## SiO2 on Si(110), Si dangling bond (backed by three Si, a centre of the Pb family) near the interface, 0.7 Å into the Si from interface 2, total charge 0, reaction: Si• + H2O → Si-OH + H
LC-ωPBE results
remark: one path at one site in one model; the bonds that change differ from those named; the released atom ends up bonded, not free; not checked against measurements
energy of the transition state with respect to the neutral dangling bond plus free H$_{2}$O: 1.40 eV

## carbon dangling bond with three silicon back bonds near the interface between SiO$_{2}$ and the polar surfaces of 4H-SiC, 0.8 Å into the 4H-SiC from interface 2, the C face, (000-1), of 4H-SiC against SiO2, total charge 0, reaction: C• + H2O → C-OH + H
LC-ωPBE results
remark: one path at one site in one model; the released atom ends up bonded, not free; an end point may not be fully relaxed; not checked against measurements
energy of the transition state with respect to the neutral dangling bond plus free H$_{2}$O: 3.24 eV
energy change from the isolated neutral dangling bond and gaseous H$_{2}$O to the final state: 2.11 eV